DFT results

1. LaSc2Ga3 (P4/mmm): HSE06 C33 109.8 GPa, C44 64.81 GPa, isotropic Poisson ratio (VRH) 0.254
2. rhombohedral Mg₂SrTeO₆ (R3̄, No. 148): HSE06 C33 275.6 GPa, C44 64.26 GPa, isotropic Poisson ratio (VRH) 0.262, longitudinal wave velocity of the polycrystalline aggregate 7.026 km s⁻¹, transverse acoustic velocity vT in polycrystalline form 3.991 km s⁻¹, Debye temperature derived from elastic moduli 567.4 K
3. tetragonal CuRhMg₄ (P4/mmm, No. 123): PBEsol C33 66.11 GPa, C44 61.40 GPa, Drude plasma energy ħω_p averaged over directions 5.946 eV, in-plane Drude plasma frequency 6.167 eV, free-carrier plasma energy in the c direction 5.476 eV, direction-averaged ρλ 13.00 10⁻¹⁶ Ω m²
4. rhombohedral Al₅InN₆ (R3, No. 146): PBEsol C33 337.1 GPa, C44 94.75 GPa, isotropic Poisson ratio (VRH) 0.266, empirical Vickers hardness estimate 15.82 GPa, longitudinal wave velocity of the polycrystalline aggregate 8.925 km s⁻¹, transverse acoustic velocity vT in polycrystalline form 5.040 km s⁻¹
5. trigonal Hf₃SSeTe₄ (P3m1, No. 156): r²SCAN+rVV10 C33 34.66 GPa, C44 11.36 GPa, isotropic Poisson ratio (VRH) 0.212
6. Y2RuZn (P4/mmm): HSE06 C33 107.2 GPa, C44 42.18 GPa, isotropic Poisson ratio (VRH) 0.276, longitudinal wave velocity of the polycrystalline aggregate 4.544 km s⁻¹, transverse acoustic velocity vT in polycrystalline form 2.526 km s⁻¹, Debye temperature derived from elastic moduli 302.3 K
7. trigonal TiSi₂C₃ (P3m1, No. 156): PBEsol C33 405.3 GPa, C44 26.07 GPa, isotropic Poisson ratio (VRH) 0.337
8. rhombohedral Pb₅S₂Se₃ (R3̄m, No. 166): PBEsol C33 80.24 GPa, C44 49.07 GPa, isotropic Poisson ratio (VRH) 0.265, longitudinal wave velocity of the polycrystalline aggregate 3.463 km s⁻¹, transverse acoustic velocity vT in polycrystalline form 1.958 km s⁻¹, Debye temperature derived from elastic moduli 215.3 K